Simulation summary

Task: estimate the MACE-MPA-0 (machine-learned potential) result for Fe incorporated on the Mn sublattice in YMnGe (space group #62) (substituted fraction x = 1/8).
Answer: substitution energy 0.03 eV

Task: estimate the r2SCAN+D3(BJ) result for P incorporated on the Te sublattice in LaYBiTe (space group #160) (substituted fraction x = 1/7).
Answer: substitution energy -0.24 eV

Q: What does vdW-DF3-opt1 give for W incorporated on the Li sublattice in LiZr3 (space group #139) (substituted fraction x = 1/8) (remark: doubtful: it includes the strain energy of another functional's geometry)?
A: The substitution energy is 0.42 eV.

Task: estimate the PET-OMat-S (machine-learned potential) result for Li substituting for Hf in Hf2Si (space group I4/mcm) (1 in 16).
Answer: substitution energy 1.91 eV

Task: estimate the PET-OMat-S (machine-learned potential) result for Y incorporated on the La sublattice (16-fold site) in La6Al7 (space group #166) (substituted fraction x = 1/12).
Answer: substitution energy 0.12 eV

Task: estimate the SevenNet-0+D3(BJ) (machine-learned potential) result for Zn incorporated on the Nb sublattice in lithium orthoniobate (space group #217) (substituted fraction x = 1/4).
Answer: substitution energy 9.94 eV

Q: What does HSE give for Ca incorporated on the La sublattice in La3HfSb5 (space group #193) (substituted fraction x = 1/12) (remark: doubtful: it includes the strain energy of another functional's geometry)?
A: The substitution energy is 1.24 eV.

Task: estimate the HSE result for Co incorporated on the Ru sublattice in OsRuP4 (space group #10) (substituted fraction x = 1/8).
Answer: substitution energy 1.24 eV